Computed values

rev-vdW-DF2 predicts that atomic S adsorbed on ferromagnetic Co(0001) (S coverage 2.1 atoms/nm², lowest-energy site) (remark: this method missed its lab check on pure metals) has a binding energy of S on the surface with respect to gaseous H2S − H2 (negative when exothermic) of -2.08 eV. RPBE on rescaled rev-vdW-DF2 geometries gives atomic Cl on the Ni-terminated δ-Ni2Si(100) surface (axis convention b < a < c, θ(Cl) = 1.9 nm⁻², most favourable site) (remark: the same calculation in rev-vdW-DF2 missed its lab check on pure metals; the clean slab may be magnetic) an adsorption energy of Cl referenced to gaseous HCl minus ½ H2, negative if exothermic of -0.82 eV. HSE06-D3(BJ)//r2SCAN+rVV10 gives the reaction InCl(g) → InCl* (adsorption of a growth species) on adsorbate-free GaSb(110) (surface supercell of 1.58 nm²) (remark: not checked against measurements) an energy change on adsorption ΔE of -1.73 eV. HSE06-D3(BJ)//r2SCAN+rVV10 gives the reaction InCH3(g) → InCH3* (adsorption of a growth species) on H-terminated InN(000-1) (0.75 ML H coverage, 1.30 nm² surface cell) (remark: not checked against measurements) an energy change on adsorption ΔE of -1.52 eV. RPBE on rescaled rev-vdW-DF2 geometries gives atomic S on the Pt(111) surface (2.1 S atoms/nm², most stable site) (remark: the same calculation in rev-vdW-DF2 missed its lab check on pure metals) a binding energy of S on the surface with respect to gaseous H2S − H2 (negative when exothermic) of -1.55 eV. RPBE on rescaled rev-vdW-DF2 geometries gives atomic P on the N-terminated ε-TaN(10-11) surface (1.2 P atoms/nm², most stable site) (remark: the same calculation in rev-vdW-DF2 missed its lab check on pure metals) a P chemisorption energy (gas ref. PH3 − 3/2 H2, exothermic negative) of -1.66 eV. r2SCAN+rVV10 predicts that one Ar atom on free-standing graphene with a 16-atom hole (four rings, fused as in pyrene) whose 10 rim atoms are replaced by O (remark: r2SCAN+rVV10 missed its lab check on the few such cases measured) has a ΔE_ads in the physisorption well (negative when bound) of -0.080 eV.